Computed values

We ran LDA on wurtzite-type GaN with indium substituted on 8.33% of the cation sites ((0001) thin film under +1% biaxial strain, one quasirandom Ga44In4N48 supercell, monodomain state) (remark: the same calculation in r2SCAN+rVV10 missed its lab check) and found that its d33,eff of a clamped film along the film normal is 2.65 pm/V.